{"formula": "CuPt-ordered Ga2PAs", "sg": "R3m", "case": "+3% uniaxial strain along [0001]", "xc": "r2SCAN+D3(BJ)", "cell volume per atom [Å³/atom]": 21.8}